{"compound": "wurtzite GaN with Y on 33.3% of the cation sites", "system": "(0001) film at -3% biaxial strain, one quasi-random Ga32Y16N48 cell, single domain", "method": "DFT (LDA)", "remark": "not checked against measurements", "elastic constant C11 [GPa]": 233, "elastic constant C12 [GPa]": 131, "elastic constant C13 [GPa]": 131, "elastic constant C33 [GPa]": 270, "elastic constant C44 [GPa]": 39}
{"compound": "wurtzite AlN with Ca on 8.33% of the cation sites and Si on 8.33% of the cation sites", "system": "(0001) film at 0% biaxial strain, one quasi-random Al40Ca4Si4N48 cell, single domain", "method": "DFT-r2SCAN", "remark": "not checked against measurements", "elastic constant C11 [GPa]": 354, "elastic constant C12 [GPa]": 129, "elastic constant C13 [GPa]": 109, "elastic constant C33 [GPa]": 332, "elastic constant C44 [GPa]": 105}